DFT results

marcasite-type RuAs₂ (No. 58), +1% axial strain in the [001] direction | PBE0 (remark: doubtful: the k-points may have missed a band edge, or a crossing of bands) | computed band gap: 1.82 eV [lab value: unstrained RuAs2 (Pnnm): optical gap 0.8 eV (300 K, direct, approximate)]
CdMg₂CaO₄ (No. 65), (001) in-plane biaxial strain of -1.5% | DD-RSH-CAM | computed band gap: 5.39 eV